## wet-etch step in which HF2⁻, with NH4⁺ present, breaks the Si-Si bond of Si(OH)F-Si on an edge of a ten-atom silicon cluster terminated by H (cluster model of the (100) Si face), in aqueous solution, 3 additional explicit water molecules, 1 M preassociated etchant, associative pathway
r²SCAN-D4/SMD//B3LYP-D4 results
remark: this method missed its lab check; in ωB97M-V/SMD it lies below a neighboring minimum, so is no barrier from that side
Gibbs energy of the third transition state relative to the separated reactants (2 H transfers, 25 °C): 19.0 kJ/mol

## the aqueous cleavage of the Si-N bond of Si(NHSiH3)2(NH2)-NH2 (a cluster model of silicon nitride) by HO2⁻ (keeping its O-O bond), 3 further explicit waters, etchant at 1 mol/L, associative path
r²SCAN-D4/SMD//B3LYP-D4 results
remark: this method missed its lab check; in ωB97M-V/SMD it lies below a neighboring minimum, so is no barrier from that side
Gibbs energy of the third transition state relative to the separated reactants (Si-N breaks, 25 °C): 11.8 kJ/mol